Crystal	Case	Theory	Remark	Result
the aqueous cleavage of the Ge-Si bond of Ge(OH)-Si at a corner of a ten-atom cage cut from silicon and capped with H, as on a (111) face, with Si elsewhere (a cluster model of SiGe) by OH⁻	3 further explicit waters, etchant at 1 mol/L, associative path	ωB97M-V/SMD//B3LYP-D4	this method missed its lab check; ωB97M-V's barriers for Ge and SiGe are far above those from measured etch rates	gas-phase electronic part of the Gibbs energy barrier at 25 °C -47.4 kJ/mol; continuum solvation part of the Gibbs energy barrier at 25 °C 93.7 kJ/mol; zero-point part of the Gibbs energy barrier at 25 °C -4.4 kJ/mol; thermal enthalpy part of the Gibbs energy barrier at 25 °C -0.4 kJ/mol; entropic (-TΔS) part of the Gibbs energy barrier at 25 °C 55.6 kJ/mol
Y-O bond breaking by HCl(aq) in Y2O3 modeled as an Y(OH)2(H2O)-OY(OH)2(H2O) cluster	3 further explicit waters, etchant at 1 mol/L, its parts already together, a path on which the metal first binds the new group	ωB97M-V/SMD//B3LYP-D4	this method missed its lab check; the metal has fewer neighbors than in many solids, so may react far more easily than its film; the metal may hold too few waters; ωB97M-V's barriers on metals are below measured ones; forms with a further bridge, which can be much lower, were left out	gas-phase electronic part of the Gibbs energy barrier at 25 °C 55.1 kJ/mol; continuum solvation part of the Gibbs energy barrier at 25 °C -10.5 kJ/mol; zero-point part of the Gibbs energy barrier at 25 °C -0.3 kJ/mol; thermal enthalpy part of the Gibbs energy barrier at 25 °C -8.4 kJ/mol; entropic (-TΔS) part of the Gibbs energy barrier at 25 °C 19.0 kJ/mol
aqueous Si–Si hydrolysis of the silicon model cluster Si(SiH3)(OH)2–SiH3	2 further explicit waters, in pure water, direct path with no adduct	ωB97M-V/SMD//B3LYP-D4	this method missed its lab check; a lower path may exist	gas-phase electronic part of the Gibbs energy barrier at 25 °C 122.9 kJ/mol; continuum solvation part of the Gibbs energy barrier at 25 °C -67.6 kJ/mol; zero-point part of the Gibbs energy barrier at 25 °C -1.1 kJ/mol; thermal enthalpy part of the Gibbs energy barrier at 25 °C -1.8 kJ/mol; entropic (-TΔS) part of the Gibbs energy barrier at 25 °C 43.7 kJ/mol
OH⁻-induced splitting of the Si–Si linkage in SiH2F-SiH3 (a molecular model of silicon) in water with N(CH3)4⁺ present	3 further explicit waters, etchant at 1 mol/L, its parts already together, associative path	ωB97M-V/SMD//B3LYP-D4	this method missed its lab check; rough, as its top isn't a saddle	gas-phase electronic part of the Gibbs energy barrier at 25 °C -54.3 kJ/mol; continuum solvation part of the Gibbs energy barrier at 25 °C 35.8 kJ/mol; zero-point part of the Gibbs energy barrier at 25 °C 2.9 kJ/mol; thermal enthalpy part of the Gibbs energy barrier at 25 °C 5.2 kJ/mol; entropic (-TΔS) part of the Gibbs energy barrier at 25 °C 37.8 kJ/mol
reaction in water in which H2SO5 oxidizes the Si–C bond of Si(OH)2F-CH3 (a molecular model of an organosilicate low-k material)	3 further explicit waters, etchant at 1 mol/L, its parts already together, multistep oxidation	ωB97M-V/SMD//B3LYP-D4	this method missed its lab check; probably too high, as this functional overestimates saddles with a long O-O bond	gas-phase electronic part of the Gibbs energy barrier at 25 °C -1.5 kJ/mol; continuum solvation part of the Gibbs energy barrier at 25 °C 92.7 kJ/mol; zero-point part of the Gibbs energy barrier at 25 °C 1.4 kJ/mol; thermal enthalpy part of the Gibbs energy barrier at 25 °C -1.9 kJ/mol; entropic (-TΔS) part of the Gibbs energy barrier at 25 °C 56.3 kJ/mol
H3O⁺-mediated Al–N bond hydrolysis in Al(OH)F(H2O)–NHAl(OH)2(H2O) (AlN cluster model) in aqueous solution	3 further explicit waters, etchant at 1 mol/L, hydrolysis	ωB97M-V/SMD//B3LYP-D4	this method missed its lab check; the metal has fewer neighbors than in many solids, so may react far more easily than its film; the metal may hold too few waters; ωB97M-V's barriers on metals are below measured ones; forms with a further bridge, which can be much lower, were left out	gas-phase electronic part of the Gibbs energy barrier at 25 °C 99.8 kJ/mol; continuum solvation part of the Gibbs energy barrier at 25 °C -22.7 kJ/mol; zero-point part of the Gibbs energy barrier at 25 °C -5.8 kJ/mol; thermal enthalpy part of the Gibbs energy barrier at 25 °C -3.0 kJ/mol; entropic (-TΔS) part of the Gibbs energy barrier at 25 °C 5.1 kJ/mol
cleavage of the Si–O bond of SiF3-OH by H3PO4 in the presence of H3O⁺ in water	3 further explicit waters, etchant at 1 mol/L, its parts already together, associative path	ωB97M-V/SMD//B3LYP-D4	this method missed its lab check	gas-phase electronic part of the Gibbs energy barrier at 25 °C 42.0 kJ/mol; continuum solvation part of the Gibbs energy barrier at 25 °C -60.7 kJ/mol; zero-point part of the Gibbs energy barrier at 25 °C 18.6 kJ/mol; thermal enthalpy part of the Gibbs energy barrier at 25 °C -3.7 kJ/mol; entropic (-TΔS) part of the Gibbs energy barrier at 25 °C 62.1 kJ/mol
cleavage of the Si–N bond of the silicon nitride cluster model SiF3-NHSi(NH2)3 by HF in aqueous solution	3 further explicit waters, etchant at 1 mol/L, associative path	ωB97M-V/SMD//B3LYP-D4	this method missed its lab check; another path, with a much lower barrier, may be taken instead; ωB97M-V's Si-N barriers are far below those from measured etch rates	gas-phase electronic part of the Gibbs energy barrier at 25 °C 61.2 kJ/mol; continuum solvation part of the Gibbs energy barrier at 25 °C -10.3 kJ/mol; zero-point part of the Gibbs energy barrier at 25 °C -9.2 kJ/mol; thermal enthalpy part of the Gibbs energy barrier at 25 °C -6.2 kJ/mol; entropic (-TΔS) part of the Gibbs energy barrier at 25 °C 14.0 kJ/mol
HF2⁻-induced Si–O bond scission in Si(CH3)(OH)2–OSiH3 (low-k OSG cluster model) in aqueous solution	no further explicit waters, etchant at 1 mol/L, associative path	ωB97M-V/SMD//B3LYP-D4	this method missed its lab check; with so few waters the barrier may be far off	gas-phase electronic part of the Gibbs energy barrier at 25 °C 42.1 kJ/mol; continuum solvation part of the Gibbs energy barrier at 25 °C -5.0 kJ/mol; zero-point part of the Gibbs energy barrier at 25 °C 3.0 kJ/mol; thermal enthalpy part of the Gibbs energy barrier at 25 °C -1.1 kJ/mol; entropic (-TΔS) part of the Gibbs energy barrier at 25 °C 3.8 kJ/mol
the aqueous cleavage of the Zn-O bond of Zn(OH)(H2O)2-OSn(OH)3 (a cluster model of an oxide of In, Ga, Zn or Sn, such as IGZO or ITO) by OH⁻	3 further explicit waters, etchant at 1 mol/L, hydrolysis	ωB97M-V/SMD//B3LYP-D4	this method missed its lab check; the metal has fewer neighbors than in many solids, so may react far more easily than its film; the metal may hold too few waters; ωB97M-V's barriers on metals are below measured ones; forms with a further bridge, which can be much lower, were left out	gas-phase electronic part of the Gibbs energy barrier at 25 °C 130.4 kJ/mol; continuum solvation part of the Gibbs energy barrier at 25 °C -84.2 kJ/mol; zero-point part of the Gibbs energy barrier at 25 °C -7.5 kJ/mol; thermal enthalpy part of the Gibbs energy barrier at 25 °C 2.6 kJ/mol; entropic (-TΔS) part of the Gibbs energy barrier at 25 °C -5.9 kJ/mol
the aqueous cleavage of the Ge-O bond of GeF3-OSi(OH)3 (a cluster model of a silicate of Ge) by HF with H3O⁺	3 further explicit waters, etchant at 1 mol/L, its parts already together, associative path	ωB97M-V/SMD//B3LYP-D4	this method missed its lab check	gas-phase electronic part of the Gibbs energy barrier at 25 °C 121.9 kJ/mol; continuum solvation part of the Gibbs energy barrier at 25 °C -79.9 kJ/mol; zero-point part of the Gibbs energy barrier at 25 °C -2.3 kJ/mol; thermal enthalpy part of the Gibbs energy barrier at 25 °C -0.7 kJ/mol; entropic (-TΔS) part of the Gibbs energy barrier at 25 °C -0.9 kJ/mol
cleavage of the Si–Cl bond in Si(SiH3)3–Cl (a cluster model of halogen-etched silicon) by HF in aqueous solution	3 further explicit waters, etchant at 1 mol/L, associative path	ωB97M-V/SMD//B3LYP-D4	this method missed its lab check; a lower path may exist	gas-phase electronic part of the Gibbs energy barrier at 25 °C 15.0 kJ/mol; continuum solvation part of the Gibbs energy barrier at 25 °C -34.0 kJ/mol; zero-point part of the Gibbs energy barrier at 25 °C -1.0 kJ/mol; thermal enthalpy part of the Gibbs energy barrier at 25 °C 3.4 kJ/mol